DFT results

[r2SCAN] Ba2Ag2SO3 (No. 69): atomic volume = 19.3 Å³ per atom